DFT results

Formula	Space group	Method	Result
pertechnetyl fluoride	#14	r2SCAN+rVV10	elastic constant (C44) 20.1 GPa; elastic constant (C55) 21.4 GPa; elastic constant (C66) 21.6 GPa; elastic constant (C15) 0.6 GPa; elastic constant (C25) -2.4 GPa; elastic constant (C35) -11.1 GPa
CaAg₆F₁₂	#1	DFT-r2SCAN	elastic constant (C11) 55.9 GPa; elastic constant (C12) 32.6 GPa; elastic constant (C13) 44.9 GPa; elastic constant (C22) 68.0 GPa; elastic constant (C23) 47.7 GPa; elastic constant (C33) 104 GPa
Ti2IrAl3	P63/mmc	DFT-r2SCAN	elastic constant (C11) 253 GPa; elastic constant (C12) 81.8 GPa; elastic constant (C13) 101 GPa; elastic constant (C33) 300 GPa; elastic constant (C44) 104 GPa
La₂MoN₄	#14	DFT-r2SCAN	elastic constant (C46) -5.6 GPa
MnFe₃Te₄	#8	DFT-r2SCAN	elastic constant (C46) -0.7 GPa
MgRhSn	#129	DFT-r2SCAN	elastic constant (C11) 139 GPa; elastic constant (C12) 42.4 GPa; elastic constant (C13) 62.0 GPa; elastic constant (C33) 143 GPa; elastic constant (C44) 12.8 GPa; elastic constant (C66) 64.2 GPa
TiFeGe2	Pbam	DFT-r2SCAN	elastic constant (C11) 217 GPa; elastic constant (C12) 70.5 GPa; elastic constant (C13) 83.0 GPa; elastic constant (C22) 242 GPa; elastic constant (C23) 90.8 GPa; elastic constant (C33) 262 GPa
CrReO₄	#12	r2SCAN+U	elastic constant (C44) 134 GPa; elastic constant (C55) 259 GPa; elastic constant (C66) 128 GPa; elastic constant (C15) 25.8 GPa; elastic constant (C25) 20.8 GPa; elastic constant (C35) 40.9 GPa
Ag5Ga	C2/m	DFT-r2SCAN	elastic constant (C44) 44.1 GPa; elastic constant (C55) 19.6 GPa; elastic constant (C66) 38.1 GPa; elastic constant (C15) 14.1 GPa; elastic constant (C25) 3.1 GPa; elastic constant (C35) -16.3 GPa
SrMgAgAu2	I-4m2	DFT-r2SCAN	elastic constant (C11) 73.4 GPa; elastic constant (C12) 55.5 GPa; elastic constant (C13) 57.2 GPa; elastic constant (C33) 108 GPa; elastic constant (C44) 22.2 GPa; elastic constant (C66) 26.5 GPa
BaZnAl₃	#107	DFT-r2SCAN	elastic constant (C11) 101 GPa; elastic constant (C12) 18.9 GPa; elastic constant (C13) 42.7 GPa; elastic constant (C33) 84.5 GPa; elastic constant (C44) 53.7 GPa; elastic constant (C66) 39.2 GPa
Rb2AuO2	I4/mmm	r2SCAN+rVV10	elastic constant (C11) 40.5 GPa; elastic constant (C12) 25.2 GPa; elastic constant (C13) 21.1 GPa; elastic constant (C33) 82.6 GPa; elastic constant (C44) 9.7 GPa; elastic constant (C66) 21.8 GPa